Simulation summary

According to r2SCAN with hybrid band edges, a-Sr0.6Y0.4O1.2 on 4H-SiC (remark: a learned potential made the glass; this method failed a lab check: barrier for electrons) has a band offset CBM(Sr0.6Y0.4O1.2) − CBM(4H-SiC) of -0.343 eV.
According to r2SCAN+rVV10 with HSE06 band edges, the IrO2(110)/HfS2(0001) interface (remark: this method failed a lab check: a barrier's change between two metals on one substrate) has an electron injection barrier of 0.856 eV and a hole injection barrier of 0.990 eV.
According to r2SCAN+rVV10 with HSE06 band edges, the Zn(0001)–Y2SiO5(001) interface has an electron injection barrier of 3.05 eV.
At the r2SCAN+rVV10 with HSE06 band edges level, the ZrSi2(021)/YCuS2(100) interface (remark: this method failed a lab check: a barrier's change between two metals on one substrate) shows an electron injection barrier of 0.649 eV and a hole injection barrier of 2.00 eV.
At the r2SCAN+rVV10 with HSE06 band edges level, the Ta2C(01-11)/SrHfO3(010) interface (remark: this method failed a lab check: a barrier's change between two metals on one substrate) shows an electron injection barrier of 1.60 eV and a hole injection barrier of 4.14 eV.
According to r2SCAN with HSE06 band edges, Rh2Si/SiGe(001) has an electron injection barrier of 0.784 eV and a hole injection barrier of 0.250 eV.
At the r2SCAN+rVV10 with HSE06 band edges level, the Pd(100)/BaZrO3(100) interface (remark: this method failed a lab check: a barrier's change between two metals on one substrate) shows an electron injection barrier of 2.21 eV and a hole injection barrier of 2.47 eV.
At the r2SCAN+rVV10 with HSE06 band edges level, P-6m2 TaN(10-10) on Fd-3m Co3O4(100) (remark: this method failed a lab check: a barrier's change between two metals on one substrate) shows an electron injection barrier of 1.13 eV and a hole injection barrier of 2.07 eV.
At the r2SCAN+rVV10 with HSE06 band edges level, the AlB2(10-12)/KLaO2(0001) interface, lattice match 2 (remark: this method failed a lab check: a barrier's change between two metals on one substrate) shows an electron injection barrier of 4.43 eV and a hole injection barrier of 0.700 eV.
According to r2SCAN with HSE06 band edges, Rh/Si(001) (remark: this method failed a lab check: a barrier's change between two contacts on one III–V crystal; this method failed a lab check: a barrier's change between two nitrides or other such compounds on Si or Ge) has an electron injection barrier of 0.579 eV and a hole injection barrier of 0.540 eV. Experimentally, Rh on Si has a Schottky barrier for electrons of 0.72 eV (300 K, n-type, highest reported value).
According to r2SCAN+rVV10 with HSE06 band edges, P42/mnm MoO2(101) on R-3m Ba3P2O8(0001) (remark: this method failed a lab check: a barrier's change between two metals on one substrate) has an electron injection barrier of 1.90 eV and a hole injection barrier of 5.16 eV.
According to r2SCAN+rVV10 with HSE06 band edges, the tetragonal YSi2(101)/monoclinic ZrO2(110) interface (remark: this method failed a lab check: a barrier's change between two metals on one substrate) has an electron injection barrier of 1.02 eV and a hole injection barrier of 4.19 eV.
At the r2SCAN+rVV10 with HSE06 band edges level, monolayer PdSe2 on TiS2 (remark: this method failed a lab check: a barrier's change between two contacts, against spectra) shows an electron injection barrier of 1.76 eV and a hole injection barrier of 0.484 eV.
According to r2SCAN+rVV10 with HSE06 band edges, the Ta2AlC(0001)/YNbO4(010) interface (remark: this method failed a lab check: a barrier's change between two metals on one substrate) has an electron injection barrier of 0.737 eV and a hole injection barrier of 4.45 eV.
According to r2SCAN+rVV10 with HSE06 band edges, Pm-3m ScPd3(100) on C2/c Rb2PaF7(11-1) (remark: this method failed a lab check: a barrier's change between two metals on one substrate) has an electron injection barrier of 0.384 eV and a hole injection barrier of 5.54 eV.
At the r2SCAN+rVV10 with HSE06 band edges level, the MgPd(100)/SiO2(001) [P41212] interface (remark: this method failed a lab check: a barrier's change between two metals on one substrate) shows an electron injection barrier of 2.38 eV and a hole injection barrier of 5.18 eV.
At the r2SCAN+rVV10 with HSE06 band edges level, the Cu(100)/ScNbO4(010) interface (remark: this method failed a lab check: a barrier's change between two metals on one substrate) shows an electron injection barrier of 0.929 eV and a hole injection barrier of 4.21 eV.
According to r2SCAN+rVV10 with HSE06 band edges, the LaMg(100)/AgScSe2(10-10) interface (remark: this method failed a lab check: a barrier's change between two metals on one substrate) has an electron injection barrier of 0.352 eV and a hole injection barrier of 0.998 eV.
At the r2SCAN with HSE06 band edges level, YAs/CdSe(10-10) (remark: this method failed a lab check: a barrier's change between two contacts on one III–V crystal; this method failed a lab check: a barrier's change between two nitrides or other such compounds on Si or Ge) shows an electron injection barrier of -0.229 eV and a hole injection barrier of 1.64 eV.
At the r2SCAN+rVV10 with HSE06 band edges level, the Au(111)/SnWO4(100) interface, lattice match 2 (remark: this method failed a lab check: a barrier's change between two metals on one substrate) shows an electron injection barrier of 0.356 eV and a hole injection barrier of 1.42 eV.
According to r2SCAN+rVV10 with HSE06 band edges, the YSb(100)/Y3Al5O12(100) interface (remark: this method failed a lab check: a barrier's change between two metals on one substrate) has an electron injection barrier of 1.79 eV and a hole injection barrier of 4.46 eV.
At the r2SCAN+rVV10 with HSE06 band edges level, the tetragonal MoO2(100)/InTaO4(010) interface (remark: this method failed a lab check: a barrier's change between two metals on one substrate) shows an electron injection barrier of 2.49 eV and a hole injection barrier of 2.87 eV.
According to r2SCAN+rVV10 with HSE06 band edges, the Mo5Si3(110)/BeTe(110) interface (remark: this method failed a lab check: a barrier's change between two metals on one substrate) has an electron injection barrier of 1.07 eV and a hole injection barrier of 1.31 eV.
At the r2SCAN+rVV10 with HSE06 band edges level, the TaO2(110)/AlN(11-20) interface (remark: this method failed a lab check: a barrier's change between two metals on one substrate) shows an electron injection barrier of 2.25 eV and a hole injection barrier of 3.40 eV.